Simulation summary

Within r2SCAN+rVV10, the reaction O-Ni(dmamp)* + H2O → O-Ni(OH)* + Hdmamp (co-reactant's ligand exchange; following O-H* + Ni(dmamp)2 → O-Ni(dmamp)* + Hdmamp; the grafted Ni is bonded to one O and one OH of the surface; dmamp = 1-dimethylamino-2-methyl-2-propoxo) on α-cristobalite SiO2(101) with 4.9 single Si-OH groups per nm² (surface cell area 1.63 nm²) (remark: not checked against measurements; the reference surface isn't in its lowest form; the reference surface relaxed to a lower form) is found to have a product desorption energy of 1.60 eV.

Within RPBE//r2SCAN+rVV10, the etch step (*Ge)2(*GeH)GeH + Br(g) → (*Ge)2(*GeH)Ge• + HBr(g) (Br• taking H) on (2×1)-reconstructed Ge(100) surface with each dimer atom capped by a single H (1.28 nm² supercell) (remark: not checked against measurements; the path is probably at a poor site) is found to have a desorption energy of the gas-phase product of -0.06 eV.